Computed values

Calculations on Rb2LiAgThO4 (Cm) with HSE yield a calculated energy gap of 3.7 eV.

Calculations on Mg3NBi (Pm-3m) with PBEsol0 yield a calculated energy gap of 1.9 eV.

When unstrained YN (Fm-3m) is measured, the band gap is 1.5 eV. Calculations on B1 yttrium(III) nitride (uniaxial [001] strain of +3%) with HISS yield a calculated energy gap of 1.6 eV.

With HSE, we obtain for monoclinic sodium nickel dioxide (P2_1/c) (+4.5% shear deformation between [100] and [010]) a calculated energy gap of 2.1 eV.

With HSE, we obtain for Nb3CrC4 (Pm-3m) (+2% biaxial strain in the (001) plane, other dimensions held) a calculated energy gap of 0.0 eV.

Calculations on tetragonal CuTi2As3 (P-4m2) with r2SCAN+SOC yield a calculated energy gap of 0.0 eV.

With optB88-vdW, we obtain for trigonal TaMo3Se7Te (P3m1) a calculated energy gap of 0.0 eV.

With HISS, we obtain for tetragonal VNb2 (I4/mmm) (in the VMo2 lattice) a calculated energy gap of 0.0 eV.